Calculated properties

intermetallic MoNi8 (space group I4/mmm), neutral H interstitial (H_i), 27-site supercell / r2SCAN / maximum atomic displacement in the host lattice 0.035 angstrom
intermetallic BaPtGaSn2 (space group I4mm), K-on-Ba substitution (KBa), 1 out of 5 / PBEsol / substitutional energy 1.91 eV
Mg4TiPt5 (space group P4/mmm) / PBEsol / E_f -0.84 eV atom⁻¹
intermetallic Mg2Sc3Pd4 (space group P-3m1), (0001)-oriented surface, film thickness 8.7 Å / HISS / electronic DOS in a window of about ±0.2 eV centered on the Fermi energy 0.524 states/eV per atom
Si2CN4 (space group Pc), Te-on-N substitution (TeN) (3-fold site), 1 out of 16 / r2SCAN / M_tot per cell 0.999 μB / largest on-site spin moment 0.251 μB
Nb3CN2 (space group Immm) / PET-OMat-S (machine-learned potential) / E_f -0.83 eV atom⁻¹
intermetallic Ti3Sn (space group Pm-3n), neutral Ti on the Sn site (TiSn), 32-atom supercell, Sn-rich conditions / HSE06 (remark: doubtful: it includes the strain energy of another functional's geometry) / E_form 1.28 eV
SmSF (space group P4/nmm), neutral vacancy on the Sm sublattice (VSm), 24-site supercell / r2SCAN / electronic DOS in a window of about ±0.4 eV centered on the Fermi energy 0.820 states/eV per atom / spin polarization near the Fermi level 70.33 % / M_tot per cell 32.16 μB / largest on-site spin moment 4.947 μB
intermetallic FePtCu (space group Imm2), (110)-oriented surface, film thickness 8.6 Å / HISS / computed VBM–CBM gap 0.00 eV
Be2Si2AsP3 (space group C2) / LDA (remark: doubtful: it includes the strain energy of another functional's geometry) / energy relative to the composition-weighted average of BeSiP2 and BeSiAs2 in their I-42d forms 3.308 meV atom⁻¹
hafnium chromium nitride (Hf2CrN3) (space group I4/mmm), (001)-oriented surface, film thickness 19.7 Å / r2SCAN / net magnetic moment μ 0.49 μB/atom
Cs4SSe (space group R-3m), neutral vacancy on the Cs sublattice (VCs) (10-fold site), 24-site supercell / r2SCAN / M_tot per cell 1 μB / largest on-site spin moment 0.154 μB
Sr3GeSe4 (space group Pmn2_1), neutral O interstitial (O_i), 32-atom cell, μ_i = μ_i(pure element) / r2SCAN / E_form -1.53 eV
intermetallic Nb2WCu2Al4 (space group Cm) / SG4 / computed VBM–CBM gap 0.00 eV
CaBiS2Br (space group C2/m), (100) surface, 13.2 Å film / HSE12s / conduction band minimum below the vacuum level 4.13 eV
intermetallic Ba6PdAu2Ag (space group R3), neutral Pd on the Au site (PdAu) (7-fold site), 30-atom cell, μ_i = μ_i(pure element) / HSE06 (remark: doubtful: it includes the strain energy of another functional's geometry) / E_form 0.05 eV
Mg2AuAg (space group Fm-3m), (110) surface, 18.5 Å film / r2SCAN+SOC / electronic DOS in a window of about ±0.2 eV centered on the Fermi energy 0.295 states/eV per atom
intermetallic Tl3CdBi (space group P2_1/m) / PBEsol (remark: doubtful: the k-mesh, or the interpolation on it, may be too coarse) / unit cell dimension a 5.244 angstrom / cell parameter along the b axis 5.053 angstrom / lattice parameter c 10.86 angstrom / average nearest-neighbor distance 3.234 angstrom / β angle of the conventional unit cell 103.6 degrees
LaPtSi2 (space group Cmcm), neutral La vacancy, 32-atom cell / r2SCAN / electronic DOS in a window of about ±0.4 eV centered on the Fermi energy 0.386 states/eV per atom
BiNbO4 (space group I41/a), (101) surface, 9.6 Å film / HSE12 (remark: doubtful: it includes the strain energy of another functional's geometry) / surface energy σ 0.38 J/m^2
silver gold sulfide (Ag3AuS2) (space group Ibam), (010)-oriented surface, film thickness 19.0 Å / r2SCAN / conduction band minimum below the vacuum level 3.55 eV
calcium zinc silicide (CaZn2Si2) (space group I4/mmm) / LDA (remark: doubtful: it includes the strain energy of another functional's geometry) / E_f -0.34 eV atom⁻¹
intermetallic V7Ru (space group Im-3m), Nb-on-vanadium substitution (Nb_V) (next to 8 V), 1 out of 28 / r2SCAN / unit cell dimension a 5.973 angstrom / average distance from the dopant site to its 8 nearest neighbors 2.628 angstrom / relative change in mean atomic volume 1.114 %
intermetallic Y3Rh2NiIn3 (space group P-62m) / PET-OMat-S (machine-learned potential) / isotropic shear modulus μ (Hill approximation) 28.06 GPa / VRH-averaged elastic modulus E 76.00 GPa / c11 122.3 GPa / c12 70.61 GPa / c13 76.95 GPa / c33 94.59 GPa